| Crystal | Symmetry | Case | Theory | Remark | Formation energy per atom [eV atom⁻¹] | expt. |
|---|---|---|---|---|---|---|
| SrCo2HfO6 | R-3c | - | PBE+U | - | -2.4 | - |
| ordered Ga$_{0.5}$In$_{0.5}$P$_{0.5}$Sb$_{0.5}$ | Pmm2 | - | PET-OMAD-S (machine-learned potential) | - | -0.1 | - |
| ordered Cd$_{0.5}$Zn$_{0.5}$Se$_{0.25}$Te$_{0.75}$ | R3m | - | r²SCAN | doubtful: it includes the strain energy of another functional's geometry | -0.6 | - |
| Hg1 S2 Se1 Zn2 | P3m1 | - | SevenNet-0 (machine-learned potential) | - | -0.5 | - |
| CaC$_2$-II | - | - | r²SCAN | doubtful: it includes the strain energy of another functional's geometry | -0.2 | CaC2 (α): formation enthalpy = -62.8 kJ/mol (298 K) |
| Al4Te2SeS | P31m | - | LDA | doubtful: it includes the strain energy of another functional's geometry | -0.5 | - |
| Co1 Mn1 Sn1 | P6$_3$/mmc | - | SevenNet-0 (machine-learned potential) | - | 0.0 | - |
| Ge2 Na6 Zn1 | C2/m | - | PET-OMAD-S (machine-learned potential) | - | -0.1 | - |
| ordered Ta$_{0.75}$Nb$_{0.25}$Co$_2$ | R3m | ferromagnetic | PBE | - | -0.2 | - |
| K2 Nb1 O6 Sb1 | Fm$\bar{3}$m | - | SevenNet-l3i5 (machine-learned potential) | - | -2.0 | - |
| Ca3 Mn2 Nd1 O8 | P4mm | - | PBE+U | - | -2.9 | - |
| ordered Mg$_{0.5}$Cd$_{0.5}$Se$_{0.75}$Te$_{0.25}$ | Cm | - | PBEsol+D3(BJ) | doubtful: it includes the strain energy of another functional's geometry | -0.7 | - |
| Co1 Ni1 Pt2 Si2 | R$\bar{3}$m | - | LDA | - | -0.2 | - |
| Cu1 Ga1 O2 | R3m | - | PBEsol+D3 | doubtful: it includes the strain energy of another functional's geometry | -1.1 | - |
| Sn5STe4 | I4/mmm | - | r²SCAN | doubtful: it includes the strain energy of another functional's geometry | -0.3 | - |
| SnSi2Ge3 | Cm | Cm order | rSCAN | doubtful: it includes the strain energy of another functional's geometry | 0.1 | - |